At the r2SCAN+U level, rhombohedral Ba6Mn5O15 (R32) shows an elastic tensor component C11 of 168 GPa, an elastic tensor component C12 of 75.3 GPa, an elastic tensor component C13 of 50.2 GPa, an elastic tensor component C33 of 258 GPa, an elastic tensor component C44 of 39.0 GPa and an elastic tensor component C14 of -1.0 GPa. At the r2SCAN+rVV10 level, In(IO3)3 (R-3) shows an elastic tensor component C15 of 12.8 GPa. At the r2SCAN meta-GGA level, orthorhombic Ta2NbWB4 (Amm2) shows an elastic tensor component C44 of 247 GPa, an elastic tensor component C55 of 208 GPa and an elastic tensor component C66 of 270 GPa. At the r2SCAN meta-GGA level, CaY3Mg4 (P4/mmm) shows an elastic tensor component C11 of 88.2 GPa, an elastic tensor component C12 of -1.1 GPa, an elastic tensor component C13 of 31.3 GPa, an elastic tensor component C33 of 56.3 GPa, an elastic tensor component C44 of 40.8 GPa and an elastic tensor component C66 of 12.5 GPa.